ZnIn<sub>2</sub>SeS<sub>3</sub> in No. 1 by r2SCAN and r2SCAN+rVV10 (remark: signs depend on the cell's orientation) -> electro-optical coefficient r42 0.08 pm/V, electro-optical coefficient r31 0.07 pm/V, electro-optical coefficient r12 -0.05 pm/V, electro-optical coefficient r33 0.03 pm/V, electro-optical coefficient r53 -0.02 pm/V, electro-optical coefficient r51 0.01 pm/V